With vdW-DF-cx, we obtain for LaZnSi (P63/mmc, #194) an electronic density of states near the Fermi level (within about 0.4 eV) of 0.626 states/eV per atom.

With HSE06, we obtain for SnSi5 (Cmc21, #36) an electronic density of states near the Fermi level (within about 0.4 eV) of 0.019 states/eV per atom.

With r2SCAN, we obtain for a neutral interstitial oxygen atom (O_{i}) in Ag6Cu5Al (Amm2, #38) (calculated in a cell of 36 atoms) an electronic density of states near the Fermi level (within about 0.4 eV) of 0.273 states/eV per atom.

Calculations on MgY3O (C2/m, #12) with r2SCAN+rVV10 yield an electronic density of states near the Fermi level (within about 0.4 eV) of 0.601 states/eV per atom.